Simulation summary

Task: estimate the HSE06 hybrid DFT result for Si on Al's site next to Ti on Al's site in wurtzite AlN in P63mc (charge -1, spin 3/2, about C1 symmetry, nucleus: Al with 4 N at 1.89 to 1.96 Å, 2.87 Å from the atom with the most spin) (remark: the isotropic part lacks core polarization).
Answer: ²⁷Al isotropic hyperfine coupling constant 14.8 MHz and ²⁷Al dipolar hyperfine coupling b (A∥ = a_iso + 2b) 4.11 MHz

Task: estimate the DD-PBE0 on HSE06 geometries result for the yttrium-zirconium pair (Y_Al–Zr_Al) in alpha-Al2O3 (charge -1, spin 1, about C1 symmetry, nucleus: Al with 6 O at 1.74 to 2.04 Å, 3.31 Å from the atom with the most spin) (remark: the isotropic part lacks core polarization).
Answer: ²⁷Al isotropic hyperfine coupling constant 13.3 MHz and ²⁷Al dipolar hyperfine coupling b (A∥ = a_iso + 2b) 0.78 MHz